Computed values

compound & symmetry & system & method & energy difference ΔE with respect to the P63mc phase [meV atom⁻¹] \\
\hline
β-silver iodide & P6$_3$mc & initial structure: wurtzite & PBE+D3(BJ) & 12.63 \\